O-vacancy defect near the interface of an amorphous Y2O3 film on amorphous SiO2, 5.3 Å deep in the a-Y2O3 layer measured from interface 1, bonded to 3 Y
functional: r²SCAN
remark: one site in one model; shallow levels aren't counted; a lower structure may be missing
stable charge state at the VBM of amorphous Y2O3: 2 e
charge state of lowest formation energy at the conduction band minimum of amorphous Y2O3: 0.00 e